Computed values

PBEsol on HSE06 geometries gives a substitutional manganese impurity at the gallium site in monoclinic Ga2O3 (charge -1, spin 5/2, on the Ga site with 6 O at a mean 2.00 Å, about Cs symmetry, nucleus: Ga with 6 O at 1.89 to 2.10 Å, 3.05 Å from the atom with the most spin, mean of 2 alike) a ⁶⁹Ga quadrupole coupling constant of -6.25 MHz and a Voronoi spin population of the atom of 0.004 electrons. r²SCAN on HSE06 geometries predicts that a substitutional indium impurity at the gallium site adjacent to interstitial fluorine in hexagonal GaN (charge 0, spin 1/2, about C1 symmetry, nucleus: Ga with 4 N at 1.93 to 1.99 Å and 1 F at 2.01 Å, 1.99 Å from the atom with the most spin) (remark: this charge is never the stable one) has a ⁶⁹Ga quadrupole coupling constant of -16.4 MHz and a Voronoi spin population of the atom of -0.008 electrons.